Simulation summary

anatase HfO2 in I41/amd | DFT-r2SCAN (remark: doubtful: it includes the strain energy of another functional's geometry) | energy difference ΔE with respect to the fluorite structure: -37.42 meV per atom
monoclinic zirconium(IV) oxide in P2<sub>1</sub>/c, #14 | DFT-PBE (remark: doubtful: it includes the strain energy of another functional's geometry) | energy difference ΔE with respect to the fluorite structure: -70.72 meV per atom
SrF2 in P42/mnm | DFT-PBE | energy difference ΔE with respect to the fluorite structure: 85.28 meV per atom
CeO2 in I41/amd | CHGNet 0.3.0 (machine-learned potential) | energy difference ΔE with respect to the fluorite structure: 107.3 meV per atom